DFT results

optPBE-vdW gives Zr3Co2Ga3 in No. 189 (+4.5% shear strain between [1-100] and [0001]) a near-Fermi-level density of states (DOS, window half-width ≈ 0.2 eV) of 0.583 states/eV per atom.